First-principles data

Task: estimate the r2SCAN result for Zr2CoH5 (211) [P4/ncc] (H-terminated, with H and H beneath).
Answer: E_surf 1.46 J/m2

Task: estimate the r2SCAN result for ZrSi2O6 (100) [C2/c] (terminated by 2 O, with Si and O beneath).
Answer: E_surf 1.03 J/m2